compound & space group & theory & result \\
\hline
trigonal Ga3Ge2NbO14Sr3 & P321 & r²SCAN & field gradient Vzz (Nb) -5.78 ×10²¹ V/m²; field gradient's asymmetry (Nb) 0.00; quadrupole coupling size (Nb) 44.7 MHz; highest NQR line (Nb) 7.46 MHz \\
triclinic BaI3 & P-1 & r2SCAN+rVV10 & field gradient Vzz (Ba) 2.78 ×10²¹ V/m²; field gradient's asymmetry (Ba) 0.41; quadrupole coupling size (Ba) 15.9 MHz; highest NQR line (Ba) 8.15 MHz \\
hexagonal C3InTi4 & P6_3/mmc & r²SCAN & field gradient Vzz (In) -21.9 ×10²¹ V/m²; field gradient's asymmetry (In) 0.00; quadrupole coupling size (In) 409 MHz; highest NQR line (In) 68.2 MHz \\
orthorhombic Ba2BiF8 & Imm2 & r²SCAN & field gradient Vzz (Ba) -4.44 ×10²¹ V/m²; field gradient's asymmetry (Ba) 0.52; quadrupole coupling size (Ba) 25.4 MHz; highest NQR line (Ba) 13.2 MHz; field gradient Vzz (Bi) -15.2 ×10²¹ V/m²; field gradient's asymmetry (Bi) 0.69 \\